Simulation summary

| formula | symmetry | case | method | calculated band gap [eV] |
|---|---|---|---|---|
| Fe₂CuTlS₄ | P4₁22 | - | r2SCAN+rVV10 | 0.82 |
| Ni2(BO3)(NO3) | R32 | - | r2SCAN+U | 1.91 |
| CsSn2Cl5 | I4/mcm | - | hybrid DFT (HSE06) | 3.83 |
| Hg₃O₂Cl₂ | I2₁3 | - | HSE06+D3 | 2.25 |
| BaHfB₂O₆ | R3̄ | start: r²SCAN | GW (G0W0 from r2SCAN) | 7.70 |
| KLiPdS2 | C2/m | - | hybrid DFT (HSE06) | 1.91 |
| CrBa₂O₄ | C2/m | - | r2SCAN+U | 1.86 |
| Cu₃LuSe₃ | R3̄ | - | DFT (r2SCAN) | 1.30 |
| LaAu2Bi | P63/mmc | - | DFT (r2SCAN) | 0.00 |
| As₂OS₂ | Cm | - | hybrid DFT (HSE06) | 2.67 |
| CsTlOF2 | C2/m | - | hybrid DFT (HSE06) | 4.34 |
| Ag3TeBr | R3 | - | hybrid DFT (HSE06) | 1.68 |
| Al₂MgGeO₆ | R3 | - | DFT (r2SCAN) | 5.03 |
| Ba₂OIBr | Ima2 | - | hybrid DFT (HSE06) | 4.20 |
| RhBC3N3(CN) | Amm2 | - | DFT (r2SCAN) | 2.04 |
| Al₅Ni₈Li₅O₁₈ | Cm | - | r2SCAN+U | 3.28 |